First-principles data

B on an interfacial Si site (coincidence interface, Si-terminated CoSi2(111) / Ti(0001)), Γ = 1/0.86 atoms/nm², 7:12 interface supercell, twisted by 10.9°, Ti lattice strained -2.2% and -2.2% by PBEsol (remark: the same calculation in r2SCAN missed its lab check; an idealized interface, with no sites tried inside the Ti; the partner has distorted; the fracture surfaces are metastable; may depend strongly on the coverage; the interface was relaxed in a higher electronic state; the conductor would break within itself first) => Rice-Wang change in the work of separation per solute atom (negative if embrittling) (solute on the Ti fracture surface) 1.24 eV
splitting of surface-bound SiH2Cl2 into adsorbed SiH2Cl and one chlorine adatom on the silicon-terminated (10-12) face of TaSi2 precovered with 7.9 bromine atoms per square nanometer, simulation cell of 1.53 nm² in the surface plane by RPBE//rev-vdW-DF2 (remark: the layer has a lower arrangement that the search missed; the surface itself rearranges; the layer rearranges into a higher form than its reference, and a lower one may exist; may include a further rebuilding of the surface; only an estimate, as no saddle converged; it binds differently on the clean surface) => energy of the transition state less that on the clean surface, both relative to the gas 3.36 eV
Cu1 I1 (F-43m, no. 216), under [100] uniaxial tensile stress by r²SCAN => transverse strain (perpendicular to the load and to [010], at 1% tensile strain) -0.4 %, transverse strain (perpendicular to the load and to [010], at 2.5% tensile strain) -1.0 %, transverse strain (perpendicular to the load and to [010], at 5% tensile strain) -1.9 %, transverse strain (perpendicular to the load and to [010], at 7.5% tensile strain) -2.8 %, transverse strain (perpendicular to the load and to [010], at 10% tensile strain) -3.6 %, transverse strain (perpendicular to the load and to [010], at 12.5% tensile strain) -4.4 %
H interstitial in an amorphous In-Hf mixed oxide (In:Hf = 5:1 by moles of metal), number of atoms: 155, sample index: 1 by r2SCAN + transition-state theory (remark: a learned potential made the glass; the activation energy is too high, to judge by measurements on In-Ga-Zn oxides) => log10 of the defect's diffusivity in cm²/s (charge +1, at 100 °C) -18.1, log10 of the defect's diffusivity in cm²/s (charge +1, at 200 °C) -14.6, log10 of the defect's diffusivity in cm²/s (charge +1, at 300 °C) -12.3, log10 of the defect's diffusivity in cm²/s (charge +1, at 400 °C) -10.6
INT2, acid hydrolysis of the Si–N bond of silicon nitride cluster Si(NH2)2(OH)–NHSiH3 with H3O⁺ in water, 4 further explicit waters, etchant at 1 mol/L, associative path; at this point: adduct by B3LYP-D4/C-PCM => Si-N distance (bond to the leaving group) 1.737 Å
self-supporting (101)-cut sheet of tetragonal anatase (I41/amd) TiO2 made up of 6 layers of cations, (2×1) surface supercell, unpassivated, 2 Sc_Ti + 1 V_O per 39 Å², dopants in the top cation layer by r2SCAN+rVV10 (remark: not checked against measurements) => solution energy (taking up bixbyite Sc2O3 and giving off rutile TiO2) 0.879 eV per Sc, change on doping in the vacuum-level step (face near the dopants minus far face) -0.65 eV
individual Ta adatom at the Os(0001) B-step with triangular microfacets by PBEsol (remark: the same calculation in r2SCAN+rVV10 missed its lab check on barriers) => hopping barrier on the upper terrace 0.628 eV, hopping barrier along the step's foot 0.899 eV, barrier for descending the step by a hop, from its upper edge 1.166 eV, Ehrlich-Schwoebel barrier by a hop (descent saddle less terrace saddle) 0.708 eV, barrier for descending the step by exchange, from its upper edge 1.159 eV, Ehrlich-Schwoebel barrier by exchange (descent saddle less terrace saddle) 0.701 eV
gas-phase ion-pair formation e⁻ + BMe2(hfac) → BMe(hfac)⁺ + CH3⁻ + e⁻, hfac: hexafluoroacetylacetonato by r2SCAN-D4//ωB97X-D3(BJ) (remark: not checked against measurements) => thermochemical threshold energy at 0 K 9.23 eV
CCHCHCHCC(ads) → CHCHCHC(ads) + C2(ads) on TiSi(210) (Si termination, cell axes b < c < a) by RPBE//rev-vdW-DF2 (remark: not checked against measurements) => reaction energy (each species adsorbed separately) 0.21 eV
α-Al2O3 (R-3c, no. 167), H_{i}–Hf_{Al}, M_tot = 1 μ_B at q = -1, M_tot = 0 μ_B at q = -2, metastable state at q = -1 by r²SCAN (remark: one vibration describes it poorly; such barriers missed their lab check, and real ones can be far lower) => classical capture barrier from the configuration-coordinate curves (electron capture at charge -1) 0.11 eV, Marcus capture barrier (electron capture at charge -1) 0.06 eV
Al3 Cu2 (P-3m1, no. 164), freestanding 1.84 nm thick membrane with (10-10) surface orientation, made, atomic layers: 16, termination: Al on both faces by r²SCAN (remark: not checked against measurements) => excess energy over the bulk crystal (0 K, surplus atoms referred to Al metal) 0.140 eV/atom, excess energy per nominal surface area (0 K, surplus atoms referred to Al metal) 1.42 J/m²
the reaction Mo(NH3)(PF3)3* → Mo(NH3)(PF3)2* + PF3* on Mo/N-terminated β-Mo2N(001) by RPBE//rev-vdW-DF2 (remark: a lower path, on which other bonds change too, may exist; only an estimate, as no saddle converged) => activation barrier from the adsorbed reactant 0.37 eV
the transition state for diffusion of Si into the N-terminated ε-TaN(10-11) surface, 1.2 Si atoms/nm², between its most stable site on the surface and that 2.15 to 4.3 Å deep by rev-vdW-DF2 (remark: the saddle leads to a state with a displaced host atom) => height of Si above the clean surface's top atoms -2.66 Å, distance from Si to the nearest N 1.76 Å, distance from Si to the nearest Ta 2.27 Å, Bader charge of Si 0.46 e
amorphous Ga-Zn-O with Ga:Zn = 5:1, O atom (bonded to 2 Ga and 1 Zn at 1.79 to 2.01 Å), defect-free quenched configuration #3 by r2SCAN with semicore states (remark: such values missed their lab check; a learned potential made the glass; the sign means little, as η is near 1) => quadrupole coupling C_Q of ¹⁷O 4.04 MHz
wurtzite GaN (P63mc, no. 186), P_{N}–Cd_{Ga}, charge 0, spin 1/2, about Cs symmetry, nucleus: Cd with 3 N at 2.12 to 2.13 Å and 1 P at 2.42 Å, part of the defect, 2.42 Å from the atom with the most spin by r2SCAN on HSE06 geometries => net spin on the atom (in its Voronoi cell) 0.090 electrons
CH3CH(CH3)OH* dissociation to CH3CH(CH3)O* and H* on the Ir(111) surface with 1.9 preadsorbed EtCp ligands per nm², simulation cell of 1.61 nm² in the surface plane by RPBE//rev-vdW-DF2 (remark: it binds differently on the clean surface; the clean surface's cell may differ in width) => energy of the transition state less that on the clean surface, both relative to the gas 0.02 eV
monoclinic HfO2(001) film with Ti3AlC(001) top and bottom electrodes, Al atom (bonded to 1 O at 1.92 Å, 1 C at 2.05 Å and 4 Ti at 2.76 to 3.00 Å; bonded to the added C; in the electrode's outer plane) at interstitial C (0.5 Å outside the electrode's outer plane) in a stack by r2SCAN ΔSCF (remark: atoms' shifts narrowly missed their lab check; one small model of the interface; the stack's own moments are left out; the frozen core made Al's shifts 12% off in test molecules) => core-level Al 2p binding-energy shift (relative to the mean line inside the electrode without the defect) 1.01 eV
amorphous In-Ga-O with In:Ga = 1:5, O atom (bonded to 3 Ga; 2.89 Å from the defect) at an O vacancy holding two H (charge +2; as one H on metal and a hydroxyl; the missing O was bonded to 1 In and 2 Ga; nearest metals Ga at 1.8 Å, Ga at 1.9 Å, In at 2.3 Å, Ga at 3.1 Å and Ga at 3.3 Å) by r²SCAN (remark: not checked against measurements; a learned potential made the glass; without the cell's charged background, about 0.2 eV higher per unit of positive charge; with the core hole its sign may differ) => initial-state O 1s binding-energy shift (relative to its element's mean in the defect-free film) 0.24 eV, initial-state O 1s binding-energy shift (relative to the same atom without the defect) 0.17 eV
the aqueous cleavage of the Si-O bond of Si(OSiH3)(OH)2-OSiH3 (a cluster model of SiO2) by H3PO4, no further explicit waters, etchant at 1 mol/L, associative path by ωB97M-V/SMD//B3LYP-D4 (remark: this method missed its lab check) => Gibbs energy of the reactant complex relative to the separated reactants (25 °C) 16.6 kJ/mol, Gibbs energy of the first transition state relative to the separated reactants (Si-O forms and H transfer, 25 °C) 78.5 kJ/mol, Gibbs energy of the intermediate relative to the separated reactants (adduct, 25 °C) 61.4 kJ/mol, Gibbs energy of the product complex relative to the separated reactants (25 °C) 26.3 kJ/mol
a single In adatom at a close-packed step of Al(100) by transition-state theory on PBEsol with r2SCAN+rVV10's prefactor (remark: the same calculation in r2SCAN+rVV10 missed its lab check on barriers; the prefactor is assumed, and may be tenfold off) => rate per path of descending the step by exchange (25 °C) 4.4 s⁻¹, rate per path of descending the step by exchange (100 °C) 950 s⁻¹, rate per path of descending the step by exchange (250 °C) 430000 s⁻¹, rate per path of descending the step by exchange (400 °C) 1.3e+07 s⁻¹
Hf1 O4 Si1 (I41/amd, no. 141), P_{Si}–P_{Si}, charge 0, atom: P with 4 O at 1.54 to 1.55 Å, part of the defect by r²SCAN => Bader charge of P (ground state) 3.75 e
rutile GeO2 (P42/mnm), Sn migration by the vacancy mechanism, path: the lowest for long-range travel along one line, on Ge's site, paired with a vacancy of Ge, charge -4 by HSE06 (remark: a rival form or path lies close; not checked against measurements) => lowest principal value of the saddle's elastic dipole less the ground state's orientation average (positive if it expands the crystal) -11.9 eV, middle principal value of the saddle's elastic dipole less the ground state's orientation average (positive if it expands the crystal) -7.0 eV, highest principal value of the saddle's elastic dipole less the ground state's orientation average (positive if it expands the crystal) 20.9 eV
m-ZrO2, Sc_{Zr}–Ge_{Zr}, charge 0, spin 1/2, about C1 symmetry, nucleus: Zr with 7 O at 2.08 to 2.22 Å, 3.17 Å from the atom with the most spin by r2SCAN on HSE06 geometries (remark: a lower, rearranged state exists; the isotropic part lacks core polarization; in a test radical the isotropic part was over 25% off the all-electron value) => axial ⁹¹Zr hyperfine coupling b (A∥ = a + 2b) 0.27 MHz
the reactant complex of the gas-phase protolysis Ta(OH)3F2 + H2O → Ta(OH)4F + HF, singlet by PW6B95-D3(BJ)//ωB97X-D3(BJ) (remark: not checked against measurements) => enthalpy at 298 K relative to the separated reactants -55.6 kJ/mol